DFT results

a shorted capacitor of wurtzite Al0.67Sc0.33N (0001) between Mo(110) electrodes (8 cation planes thick, ordered alloy with zigzag chains of the rarer cation, bcc Mo strained to fit the film, abrupt single-domain model, with 1/3 N removed for each outermost cation at its top interface, polarized away from the top interface, at the interface that the polarization points toward) was studied in r2SCAN+rVV10 (remark: not checked against measurements), where its areal number density of film N to electrode Mo contacts equals 1.2 per nm², its minimum distance between N in the film and Mo in the electrode equals 2.67 Å, its mean contact distance d(N_film–Mo_electrode) equals 2.67 Å, its areal number density of film Al to electrode Mo contacts equals 15.7 per nm², its minimum distance between Al in the film and Mo in the electrode equals 2.76 Å and its mean contact distance d(Al_film–Mo_electrode) equals 2.94 Å.